First-principles data

HSE06 hybrid DFT run on an In dangling bond (backed by two As and one O) with Si in place of the In near the interface of HfO2 on In-terminated InAs(001), 0.2 Å into the InAs from interface 1, the upper cation-terminated (001) face of InAs against HfO2 (remark: one site in one model; shallow levels aren't counted) finished: stable charge across the gap of InAs = 1 e